OH-terminated α-cristobalite SiO$_2$(101), 4.9 single SiOH/nm², reaction O-Mn(EtCp)* + H2S → O-Mn(SH)* + EtCpH (co-reactant's ligand exchange; following O-H* + Mn(EtCp)2 → O-Mn(EtCp)* + EtCpH; the grafted Mn is bonded to one O and one OH of the surface), surface cell area 1.63 nm² by r²SCAN+rVV10 (remark: not checked against measurements) => adsorption energy before reaction (negative if bound) -0.51 eV, reaction energy (from the separated reactants to the separated products) 0.21 eV, reaction energy (from the separated reactants to the separated products, at the best site found) 0.00 eV, reaction energy (from the separated reactants to the adsorbed products, before desorption) -0.65 eV, desorption energy of the gaseous product 0.86 eV